Relaxed structures from a DFT study of interstitial H in amorphous In-W-Zn oxide (In:W:Zn = 3:1:2)

They can include metastable forms and reference structures, such as a clean host or a free molecule. Learned potentials proposed many of the starting structures, and made any amorphous part.

A periodic cell (HIn30O95W10Zn20, charge -1), relaxed in HSE06:
156
Lattice="12.6643 0 0 0 12.6643 0 0 0 12.6643" pbc="T T T"
O 4.226 3.169 0.039
O 6.814 4.277 0.061
O 5.379 9.417 0.071
O 9.125 0.638 0.189
O 10.521 10.985 0.191
Zn 5.195 1.135 0.308
O 2.104 4.51 0.266
O 3.2 0.974 0.394
O 5.458 11.854 0.369
In 1.967 11.959 0.363
In 8.042 2.471 0.469
W 2.371 2.736 0.487
W 4.886 7.736 0.809
O 8.168 10.092 0.761
In 8.063 5.921 0.981
O 0.722 10.328 1.069
O 9.276 4.139 1.283
W 9.862 9.242 1.319
O 4.289 6.02 1.355
Zn 10.347 12.63 1.504
Zn 12.619 5.222 1.614
In 1.164 8.272 1.59
O 3.292 8.526 1.569
O 6.275 2.083 1.734
In 5.469 4.148 1.717
O 9.008 7.741 1.724
In 6.316 10.521 1.805
O 1.829 2.508 2.159
O 11.738 3.557 2.173
O 1.35 6.35 2.27
O 5.817 8.082 2.314
O 11.366 9.161 2.305
O 2.064 11.922 2.517
O 6.952 5.448 2.648
O 11.822 0.148 2.653
O 9.18 1.962 2.679
O 9.69 10.852 2.711
O 11.384 6.322 2.947
Zn 3.029 10.175 2.879
W 10.167 3.453 2.967
In 0.021 10.913 2.988
O 7.279 12.131 3.094
O 4.011 3.973 3.213
In 3.117 5.873 3.173
O 4.824 10.492 3.309
O 7.591 9.577 3.431
O 1.374 9.265 3.499
In 2.309 1.01 3.556
In 6.281 1.198 3.662
H 9.14 0.787 3.945
O 9.56 4.836 3.925
In 6.79 7.045 3.899
O 4.253 0.971 4.107
W 8.501 10.956 4.089
O 4.808 6.254 4.509
W 10.6 6.669 4.462
O 8.941 7.305 4.487
O 9.355 0.083 4.598
O 10.896 2.707 4.564
O 6.637 2.972 4.625
In 11.589 0.708 4.729
O 12.048 11.334 4.926
O 0.934 1.421 4.995
Zn 1.046 8.092 5.002
O 11.636 8.087 4.996
In 5.019 4.161 5.059
O 2.082 6.457 5.093
In 5.3 9.726 5.129
O 6.957 10.99 5.424
O 2.094 11.457 5.446
O 9.351 10.076 5.51
O 6.468 8.11 5.638
Zn 4.339 0.438 5.931
O 11.026 5.657 5.938
O 6.317 0.639 6.019
O 3.511 8.886 5.976
Zn 1.597 4.953 6.131
Zn 3.87 6.941 6.094
In 11.428 10 6.252
In 7.906 3.076 6.35
O 3.413 4.242 6.367
Zn 8.087 8.789 6.51
In 10.837 3.51 6.589
O 4.447 11.138 6.626
O 1.063 9.235 6.733
W 2.615 10.441 6.715
O 11.515 1.447 6.923
O 6.251 4.428 6.932
In 1.133 1.773 7.026
O 3.193 1.316 7.125
O 0.393 3.776 7.069
W 6.876 11.878 7.118
O 8.528 12.335 7.309
O 8.543 7.209 7.549
O 11.149 8.575 7.713
O 4.626 6.483 7.828
O 7.063 10.105 7.768
O 0.523 6.201 7.912
In 6.82 6.183 7.982
In 10.482 6.558 7.967
O 11.264 11.401 8.02
In 4.367 4.289 8.234
In 10.153 0.595 8.326
O 10.102 4.578 8.275
O 2.11 11.177 8.267
O 5.936 12.585 8.526
O 8.462 2.078 8.555
In 0.456 8.247 8.691
O 2.316 3.811 8.883
W 0.845 4.761 9.048
In 3.618 0.945 9.07
O 1.407 1.046 9.069
Zn 10.516 9.908 9.103
O 4.928 2.565 9.343
O 2.376 8.291 9.432
In 0.309 11.868 9.41
Zn 8.851 3.779 9.526
O 6.486 7.59 9.608
Zn 7.142 9.444 9.615
O 7.131 4.786 9.689
In 4.342 7.496 9.675
In 7.168 1.005 9.803
O 12.282 3.732 9.779
O 11.37 7.102 9.867
O 12.378 9.855 9.916
O 11.462 0.82 9.987
O 4.723 9.657 10.119
O 8.938 12.575 10.135
O 4.374 5.233 10.28
O 9.082 9.468 10.272
Zn 0.264 1.974 10.395
O 1.365 5.755 10.447
O 4.293 12.445 10.624
Zn 7.158 6.315 10.939
Zn 9.802 7.724 10.935
O 6.751 10.985 10.88
In 5.652 3.696 11.033
Zn 10.061 1.236 11.234
O 9.371 3.057 11.322
Zn 2.387 8.85 11.309
Zn 12.477 6.672 11.449
W 4.891 10.91 11.402
O 0.613 11.907 11.48
O 6.563 1.79 11.573
Zn 3.037 5.606 11.685
O 8.959 6.179 11.719
In 8.694 11.224 11.711
O 3.753 7.446 11.776
In 12.247 10.097 12.006
O 3.128 10.514 12.031
O 1.075 2.185 12.079
Zn 10.255 4.552 12.127
O 0.755 8.201 12.177
O 10.656 8.557 12.492
O 11.829 5.376 12.585
O 6.341 6.941 12.607

A periodic cell (In30O95W10Zn20), relaxed in r2SCAN:
155
Lattice="12.6643 0 0 0 12.6643 0 0 0 12.6643" pbc="T T T"
O 9.11 0.646 0.1
O 5.396 9.46 0.08
O 2.059 4.526 0.231
O 10.514 11.002 0.208
Zn 5.168 1.163 0.318
In 1.916 11.989 0.341
O 3.188 0.977 0.409
In 8.028 2.483 0.409
W 2.335 2.741 0.431
O 5.47 11.883 0.387
O 8.157 10.066 0.733
W 4.844 7.767 0.782
In 8.055 5.932 0.943
O 0.702 10.351 1.029
O 9.282 4.165 1.224
O 4.23 6.008 1.258
W 9.833 9.219 1.315
Zn 10.243 0.046 1.512
O 3.232 8.543 1.508
In 5.428 4.182 1.615
Zn 12.621 5.161 1.579
In 1.071 8.277 1.589
O 6.272 2.134 1.707
O 8.969 7.724 1.778
In 6.345 10.521 1.861
O 1.755 2.526 2.102
O 1.311 6.337 2.244
O 11.714 3.539 2.265
O 5.707 8.056 2.342
O 11.394 9.141 2.253
O 9.137 1.956 2.545
O 1.997 11.964 2.505
O 11.711 0.166 2.648
O 6.932 5.427 2.605
O 9.64 10.769 2.741
W 10.079 3.453 2.932
O 11.374 6.33 2.854
Zn 2.977 10.206 2.881
In 12.647 10.951 2.955
In 3.105 5.899 3.124
O 7.294 12.151 3.065
O 3.998 3.974 3.154
O 4.751 10.58 3.273
In 2.304 1.061 3.531
O 1.348 9.291 3.474
In 6.379 1.257 3.636
O 7.4 9.574 3.55
In 6.844 7.063 3.834
O 9.515 4.887 3.876
O 4.29 1.07 4.024
W 8.54 11.082 4.156
W 10.63 6.639 4.402
O 4.811 6.273 4.451
O 8.964 7.321 4.526
O 10.635 2.69 4.638
In 11.455 0.703 4.708
O 6.739 2.999 4.727
O 9.337 12.56 4.8
O 0.841 1.458 4.928
O 11.663 8.068 4.941
In 5.455 9.632 4.935
O 12.063 11.345 4.92
In 5.022 4.195 4.979
Zn 1.057 8.121 4.973
O 2.095 6.5 5.069
O 6.919 11.078 5.443
O 2.173 11.498 5.376
O 9.309 9.952 5.528
O 6.491 7.971 5.704
Zn 4.339 0.434 5.807
O 11.121 5.617 5.867
O 3.611 8.927 5.874
Zn 3.9 6.985 6.04
O 6.288 0.727 6.08
Zn 1.609 4.989 6.085
Zn 8.29 8.487 6.23
In 11.379 9.969 6.189
O 3.389 4.238 6.301
In 11.049 3.51 6.531
W 2.7 10.456 6.642
O 4.535 11.184 6.58
O 1.14 9.249 6.686
In 7.075 2.524 6.767
O 11.43 1.426 6.894
In 1.182 1.738 6.949
O 3.224 1.33 7.026
O 0.461 3.758 7.021
O 6.133 4.392 6.966
W 6.676 11.654 7.2
O 8.33 12.143 7.507
O 8.582 7.133 7.556
O 11.177 8.51 7.668
O 4.592 6.513 7.792
O 0.514 6.193 7.88
In 6.786 6.213 7.935
In 10.508 6.454 7.939
O 6.759 9.988 7.873
O 9.934 4.428 8.016
O 11.24 11.336 7.963
In 10.097 0.473 8.249
In 4.269 4.338 8.211
O 2.195 11.189 8.218
O 8.258 2.02 8.4
O 5.728 12.628 8.495
In 0.491 8.27 8.606
O 2.29 3.779 8.912
In 3.657 0.889 8.974
O 1.411 1.03 8.987
Zn 10.491 9.834 9.049
W 0.843 4.786 9.064
O 4.924 2.578 9.222
In 0.321 11.846 9.341
Zn 8.789 3.705 9.43
O 2.385 8.33 9.413
O 7.131 4.764 9.617
O 6.487 7.55 9.619
O 12.213 3.764 9.711
In 4.346 7.529 9.66
Zn 7.058 9.428 9.722
O 11.291 7 9.849
In 7.078 0.688 9.906
O 11.466 0.832 9.88
O 12.354 9.826 9.87
O 4.849 9.69 10.149
O 9.011 12.609 10.088
O 9.036 9.475 10.237
Zn 0.263 1.987 10.288
O 4.359 5.251 10.266
O 1.354 5.784 10.46
O 4.261 12.498 10.671
O 6.78 11.213 10.819
In 5.643 3.653 10.933
Zn 7.116 6.245 10.934
Zn 9.737 7.715 10.877
Zn 10.116 1.254 11.178
O 9.362 3.056 11.208
Zn 2.326 8.835 11.303
Zn 12.421 6.664 11.444
O 0.595 11.907 11.417
O 6.537 1.77 11.545
W 4.852 10.956 11.462
Zn 3.069 5.616 11.714
O 8.944 6.161 11.679
O 3.73 7.484 11.738
In 8.727 11.233 11.703
O 1.062 2.178 11.982
Zn 10.232 4.557 12.031
In 12.208 10.106 11.97
O 3.096 10.514 11.991
O 0.691 8.196 12.152
O 11.828 5.306 12.548
O 10.584 8.542 12.453
O 4.2 3.175 12.636
O 6.807 4.295 12.63
O 6.334 6.976 12.596
